DFT results

Compound, Case, Functional, Remark, Adsorbate-induced shift in the spin moment of the FM slab [μB per molecule]
bare Ni(111) substrate, "ordered monolayer of the phosphonic acid C12H27O3P (R-PO(OH)2 → RPO3H* + ½ H2, R = dodecyl), grafting density 3.21 molecules/nm², 1 per simulation cell", rev-vdW-DF2, not checked against measurements; uncertain by about 0.2 μB, 0.3